Computed values

crystal & symmetry & functional & result \\
\hline
TaNbCN & #166 & PET-OMAD-S (machine-learned potential) & single-crystal elastic constant C44 194.1 GPa; ν$_{H}$ 0.279; aggregate compressional wave velocity V$_{P}$ 6.562 km s⁻¹; v$_{t}$ (polycrystal) 3.634 km s⁻¹; θ$_{D}$ from the mean sound velocity 545.3 K \\
Al$_{6}$In$_{2}$Te$_{2}$Se$_{3}$S$_{3}$ & #156 & MACE-MPA-0+D3(BJ) (machine-learned potential) & single-crystal elastic constant C44 10.79 GPa; maximum phonon frequency at Γ (simulation cell) 410.8 1/cm; excess enthalpy over a mechanical mixture of P3m1 In$_{8}$Te$_{2}$Se$_{3}$S$_{3}$ and P3m1 Al$_{8}$Te$_{2}$Se$_{3}$S$_{3}$ 26.95 meV atom⁻¹; ν$_{H}$ 0.259 \\
InGaS$_{3}$ & #155 & DFT-LDA & single-crystal elastic constant C44 21.91 GPa; ν$_{H}$ 0.357; aggregate compressional wave velocity V$_{P}$ 5.254 km s⁻¹; v$_{t}$ (polycrystal) 2.476 km s⁻¹; θ$_{D}$ from the mean sound velocity 307.9 K \\
GeSb2STe3 & R3m & DFT-LDA & single-crystal elastic constant C44 38.69 GPa; ν$_{H}$ 0.244 \\
InGaAlN$_{3}$ & #156 & PET-OMat-S (machine-learned potential) & single-crystal elastic constant C44 73.80 GPa; ν$_{H}$ 0.260; empirical-model Hv 13.15 GPa; aggregate compressional wave velocity V$_{P}$ 6.986 km s⁻¹; v$_{t}$ (polycrystal) 3.978 km s⁻¹; θ$_{D}$ from the mean sound velocity 563.5 K \\
MgZnSiGeO$_{6}$ & #146 & SevenNet-0 (machine-learned potential) & single-crystal elastic constant C44 44.92 GPa; maximum phonon frequency at Γ (simulation cell) 717.8 1/cm; excess enthalpy over a mechanical mixture of R3 MgZnGe$_{2}$O$_{6}$ and R3 MgZnSi$_{2}$O$_{6}$ 9.902 meV atom⁻¹; ν$_{H}$ 0.313; aggregate compressional wave velocity V$_{P}$ 7.338 km s⁻¹; v$_{t}$ (polycrystal) 3.831 km s⁻¹ \\
CuZnSe$_{2}$ & #160 & PET-OMAD-S (machine-learned potential) & single-crystal elastic constant C44 13.99 GPa; ν$_{H}$ 0.392; aggregate compressional wave velocity V$_{P}$ 3.977 km s⁻¹; v$_{t}$ (polycrystal) 1.675 km s⁻¹; θ$_{D}$ from the mean sound velocity 204.5 K \\
Ruddlesden–Popper Cs2CdCl4 & I4/mmm & PBE+D3(BJ) & single-crystal elastic constant C44 4.05 GPa; ν$_{H}$ 0.337; aggregate compressional wave velocity V$_{P}$ 3.018 km s⁻¹; v$_{t}$ (polycrystal) 1.496 km s⁻¹; θ$_{D}$ from the mean sound velocity 154.8 K \\
TaMoN$_{2}$ & #164 & SevenNet-0 (machine-learned potential) & single-crystal elastic constant C44 99.37 GPa; ν$_{H}$ 0.336; aggregate compressional wave velocity V$_{P}$ 6.738 km s⁻¹; v$_{t}$ (polycrystal) 3.346 km s⁻¹; θ$_{D}$ from the mean sound velocity 509.5 K \\
TiNbRu2 & P4/mmm & PET-OMat-S (machine-learned potential) & single-crystal elastic constant C44 83.64 GPa \\
In$_{2}$AlAs$_{2}$Sb & #156 & PET-OMAD-S (machine-learned potential) & single-crystal elastic constant C44 22.13 GPa; ν$_{H}$ 0.297; empirical-model Hv 3.648 GPa; aggregate compressional wave velocity V$_{P}$ 4.032 km s⁻¹; v$_{t}$ (polycrystal) 2.166 km s⁻¹; θ$_{D}$ from the mean sound velocity 236.0 K \\
ordered Ta$_{0.5}$Nb$_{0.5}$N & #150 & PET-OMAD-S (machine-learned potential) & single-crystal elastic constant C44 187.3 GPa \\